Calculations on HfTa11C6 (P31m) with r²SCAN yield a G of 156 GPa and a Young's modulus of elasticity of 391 GPa.
Calculations on Na3TaSeS3 (R3c) with r²SCAN+rVV10 yield a G of 12 GPa and a Young's modulus of elasticity of 31 GPa.
With r²SCAN, we obtain for Ba3BN3 (P2_12_12_1) a G of 17 GPa and a Young's modulus of elasticity of 46 GPa.
Calculations on NaGaTe3 (Pnma) with r²SCAN+rVV10 yield a G of 12 GPa and a Young's modulus of elasticity of 31 GPa.
With r²SCAN, we obtain for HfZn2In (P4/mmm) a G of 65 GPa and a Young's modulus of elasticity of 162 GPa.
With r²SCAN, we obtain for YZrIn (P63/mmc) a G of 48 GPa and a Young's modulus of elasticity of 118 GPa.
With r²SCAN, we obtain for Pd4CuH2 (C2/m) a G of 38 GPa and a Young's modulus of elasticity of 106 GPa.
In the lab, PbTiO3 (P4mm) shows a Young's modulus of 81 GPa (298 K). With r²SCAN, we obtain for tetragonal PTO (P4mm) a G of 44 GPa and a Young's modulus of elasticity of 110 GPa.
With r²SCAN+rVV10, we obtain for CdBi4 (P21/c) a G of 7 GPa and a Young's modulus of elasticity of 20 GPa.
Calculations on La3TaV2O9 (P21/c) with r²SCAN+U yield a G of 73 GPa and a Young's modulus of elasticity of 189 GPa.
With r²SCAN, we obtain for MgZr2N3 (P-3m1) a G of 145 GPa and a Young's modulus of elasticity of 354 GPa.
With r²SCAN, we obtain for SnGeSi4 (R-3m) a G of 55 GPa and a Young's modulus of elasticity of 133 GPa.
With r²SCAN+rVV10, we obtain for CdAl22SiSb24 (P-42m) a G of 26 GPa and a Young's modulus of elasticity of 68 GPa.
With r²SCAN+rVV10, we obtain for HgSO4 (mercuric sulfate) (Pmn2_1) a G of 22 GPa and a Young's modulus of elasticity of 61 GPa.
With r²SCAN, we obtain for Mn4Co8AlSi3 (Pm-3m) a G of 130 GPa and a Young's modulus of elasticity of 327 GPa.
Calculations on FeAlGe (I4mm) with r²SCAN yield a G of 84 GPa and a Young's modulus of elasticity of 209 GPa.